{"formula": "SrPdGe2Si", "sg": "I4mm", "xc": "r2SCAN", "λ_dip (reflectance) [nm]": 500, "reflectivity at the dip [%]": 43}
{"formula": "CrMnIrAl", "sg": "F-43m", "xc": "r2SCAN", "λ_dip (reflectance) [nm]": 450, "reflectivity at the dip [%]": 38}
{"formula": "ThSbSe", "sg": "P4/nmm", "xc": "r²SCAN+rVV10", "λ_dip (reflectance) [nm]": 600, "reflectivity at the dip [%]": 30}
{"formula": "Cs2Gd2Bi2S", "sg": "I4/mmm", "xc": "r²SCAN+rVV10", "λ_dip (reflectance) [nm]": 400, "reflectivity at the dip [%]": 30}
{"formula": "Ti3PdO", "sg": "I4/mcm", "xc": "r2SCAN", "λ_dip (reflectance) [nm]": 560, "reflectivity at the dip [%]": 48}
{"formula": "Co2ZnIn", "sg": "Pmmm", "xc": "r2SCAN", "λ_dip (reflectance) [nm]": 660, "reflectivity at the dip [%]": 38}
{"formula": "BaCu2Zn", "sg": "R3m", "xc": "r2SCAN", "λ_dip (reflectance) [nm]": 740, "reflectivity at the dip [%]": 62}
{"formula": "La4PSeS2", "sg": "P2/m", "xc": "r²SCAN+rVV10", "λ_dip (reflectance) [nm]": 600, "reflectivity at the dip [%]": 7}
{"formula": "La5Pt3", "sg": "P63/mcm", "xc": "r2SCAN", "λ_dip (reflectance) [nm]": 430, "reflectivity at the dip [%]": 34}
{"formula": "Ba2Pd4InSb3", "sg": "P-4m2", "xc": "r2SCAN", "λ_dip (reflectance) [nm]": 480, "reflectivity at the dip [%]": 24}
{"formula": "Sc3NiRh2Sn3", "sg": "P-62m", "xc": "r2SCAN", "λ_dip (reflectance) [nm]": 550, "reflectivity at the dip [%]": 47}
{"formula": "RuSn4", "sg": "I4/mmm", "xc": "r2SCAN", "λ_dip (reflectance) [nm]": 680, "reflectivity at the dip [%]": 45}